{"compound": "Cr2Rh3", "space_group": "I4/mmm", "method": "r2SCAN meta-GGA", "ρλ product along the least favorable axis [×10⁻¹⁶ Ω m²]": 15.4}
{"compound": "Ca5Ga9", "space_group": "Cmcm", "method": "r2SCAN meta-GGA", "ρλ product along the least favorable axis [×10⁻¹⁶ Ω m²]": 75.5}
{"compound": "orthorhombic Ti3C2", "space_group": "Fddd", "method": "r2SCAN meta-GGA", "ρλ product along the least favorable axis [×10⁻¹⁶ Ω m²]": 34.8}
{"compound": "trigonal BaMnAsO6", "space_group": "P312", "method": "r2SCAN+U", "ρλ product along the least favorable axis [×10⁻¹⁶ Ω m²]": 490, "spin polarisation of the current [%]": 100}
{"compound": "monoclinic Pd8AgTe2", "space_group": "Cm", "method": "r2SCAN meta-GGA", "ρλ product along the least favorable axis [×10⁻¹⁶ Ω m²]": 28.2}
{"compound": "tetragonal SrPt2Zn9", "space_group": "I41/amd", "method": "r2SCAN meta-GGA", "ρλ product along the least favorable axis [×10⁻¹⁶ Ω m²]": 18.1}
{"compound": "Y2PdGe3", "space_group": "Pmm2", "method": "r2SCAN meta-GGA", "ρλ product along the least favorable axis [×10⁻¹⁶ Ω m²]": 32.0}
{"compound": "NaCu2MnCl6", "space_group": "C2/c", "method": "r2SCAN+U", "ρλ product along the least favorable axis [×10⁻¹⁶ Ω m²]": 197, "spin polarisation of the current [%]": 100}
{"compound": "rhombohedral LaNi4CuGa2", "space_group": "R-3m", "method": "r2SCAN meta-GGA", "ρλ product along the least favorable axis [×10⁻¹⁶ Ω m²]": 19.3}
{"compound": "orthorhombic Tb3Os", "space_group": "Pnma", "method": "r2SCAN meta-GGA", "ρλ product along the least favorable axis [×10⁻¹⁶ Ω m²]": 34.8}
{"compound": "monoclinic Sr2GaGe", "space_group": "P21/m", "method": "r2SCAN meta-GGA", "ρλ product along the least favorable axis [×10⁻¹⁶ Ω m²]": 108}
{"compound": "tetragonal LaYIr2B2N2", "space_group": "P4mm", "method": "r2SCAN meta-GGA", "ρλ product along the least favorable axis [×10⁻¹⁶ Ω m²]": 36.2}
{"compound": "tetragonal ordered V2W2.5Mo0.5", "space_group": "P4/mmm", "method": "r2SCAN meta-GGA", "ρλ product along the least favorable axis [×10⁻¹⁶ Ω m²]": 9.96}
{"compound": "tetragonal Ti4Pt5Zn", "space_group": "P4/mmm", "method": "r2SCAN meta-GGA", "ρλ product along the least favorable axis [×10⁻¹⁶ Ω m²]": 20.3}
{"compound": "orthorhombic TiCrSi", "space_group": "Pnma", "method": "r2SCAN meta-GGA", "ρλ product along the least favorable axis [×10⁻¹⁶ Ω m²]": 79.3}
{"compound": "tetragonal Ti2AuSn", "space_group": "I4/mmm", "method": "r2SCAN meta-GGA", "ρλ product along the least favorable axis [×10⁻¹⁶ Ω m²]": 123}
{"compound": "orthorhombic Y3ScTe4", "space_group": "Cmmm", "method": "r2SCAN+rVV10", "ρλ product along the least favorable axis [×10⁻¹⁶ Ω m²]": 13.6}
{"compound": "rhombohedral Sr2LaZn9", "space_group": "R-3m", "method": "r2SCAN meta-GGA", "ρλ product along the least favorable axis [×10⁻¹⁶ Ω m²]": 19.0}
{"compound": "monoclinic YCrOSe2", "space_group": "C2/m", "method": "r2SCAN meta-GGA", "ρλ product along the least favorable axis [×10⁻¹⁶ Ω m²]": 793}
{"compound": "orthorhombic MoCrB", "space_group": "Pmma", "method": "r2SCAN meta-GGA", "ρλ product along the least favorable axis [×10⁻¹⁶ Ω m²]": 23.8, "spin polarisation of the current [%]": 6}
{"compound": "TaCu4Zn5", "space_group": "P4/mmm", "method": "r2SCAN meta-GGA", "ρλ product along the least favorable axis [×10⁻¹⁶ Ω m²]": 19.8}
{"compound": "tetragonal Co2ZnAl", "space_group": "P4/mmm", "method": "r2SCAN meta-GGA", "ρλ product along the least favorable axis [×10⁻¹⁶ Ω m²]": 18.0}
{"compound": "trigonal LaYPd2Ga2", "space_group": "P-3m1", "method": "r2SCAN meta-GGA", "ρλ product along the least favorable axis [×10⁻¹⁶ Ω m²]": 13.0}
{"compound": "tetragonal La2Rh5Sb2", "space_group": "P4/mmm", "method": "r2SCAN meta-GGA", "ρλ product along the least favorable axis [×10⁻¹⁶ Ω m²]": 26.5}
{"compound": "Ca2Pd3CuSi4", "space_group": "P-4m2", "method": "r2SCAN meta-GGA", "ρλ product along the least favorable axis [×10⁻¹⁶ Ω m²]": 21.5}
{"compound": "orthorhombic Sr3Ni4Cu2P6", "space_group": "Immm", "method": "r2SCAN meta-GGA", "ρλ product along the least favorable axis [×10⁻¹⁶ Ω m²]": 25.9}
{"compound": "monoclinic CaLa2ScSe4", "space_group": "P2/m", "method": "r2SCAN+rVV10", "ρλ product along the least favorable axis [×10⁻¹⁶ Ω m²]": 19.3}
{"compound": "hexagonal ScCu2Zn9", "space_group": "P6/mmm", "method": "r2SCAN meta-GGA", "ρλ product along the least favorable axis [×10⁻¹⁶ Ω m²]": 16.7, "spin polarisation of the current [%]": -6}
{"compound": "orthorhombic TiNb5Rh6", "space_group": "Immm", "method": "r2SCAN meta-GGA", "ρλ product along the least favorable axis [×10⁻¹⁶ Ω m²]": 28.5}
{"compound": "orthorhombic Mg6Pd5Cu", "space_group": "Immm", "method": "r2SCAN meta-GGA", "ρλ product along the least favorable axis [×10⁻¹⁶ Ω m²]": 10.9}
{"compound": "NiPdPtCu", "space_group": "I-4m2", "method": "r2SCAN meta-GGA", "ρλ product along the least favorable axis [×10⁻¹⁶ Ω m²]": 12.7, "spin polarisation of the current [%]": 58}
{"compound": "trigonal MgZrPd2Ga2", "space_group": "P-3m1", "method": "r2SCAN meta-GGA", "ρλ product along the least favorable axis [×10⁻¹⁶ Ω m²]": 11.4}